PBEsol on HSE06 geometries gives a Si vacancy (charge +1; spin moment 1 μB; 1.4 Å into the 4H-SiC from the interface at the C face (000-1) of 4H-SiC; nearest its centre are C at 0.5 Å, C at 1.6 Å and C at 1.7 Å) in a stack of SiO2 on the polar faces of 4H-SiC (remark: atoms' shifts narrowly missed their lab check; one small model of the interface; atoms move off their sites) an initial-state C 1s binding-energy shift caused by the defect (one atom 0.5 Å from the defect's centre) of 1.37 eV, an initial-state C 1s binding-energy shift caused by the defect (one atom 1.6 Å from the defect's centre) of 1.20 eV, an initial-state C 1s binding-energy shift caused by the defect (one atom 1.7 Å from the defect's centre, the lower in value of 2 sorts there) of 1.12 eV, an initial-state C 1s binding-energy shift caused by the defect (one atom 1.7 Å from the defect's centre, the higher in value of 2 sorts there) of 1.19 eV, an initial-state O 1s binding-energy shift caused by the defect (one atom 2.6 Å from the defect's centre) of 2.12 eV and an initial-state Si 2p binding-energy shift caused by the defect (mean over 2 atoms 2.9 Å from the defect's centre, the lower in value of 2 sorts there) of 0.50 eV.